NbSnS<sub>4</sub> (niobium tin sulfide) [P2/m, No. 10]
functional: r2SCAN+D3(BJ)
remark: doubtful: the cell and its end members may not have kept one structure
energy relative to the composition-weighted average of SnS<sub>2</sub> and NbS<sub>2</sub> in their P-3m1 forms: 70.64 meV per atom

NbSn<sub>3</sub>S<sub>8</sub> (niobium tin sulfide) [P-3m1, No. 164]
functional: r2SCAN+D3(BJ)
remark: doubtful: the cell and its end members may not have kept one structure
energy relative to the composition-weighted average of SnS<sub>2</sub> and NbS<sub>2</sub> in their P-3m1 forms: 66.24 meV per atom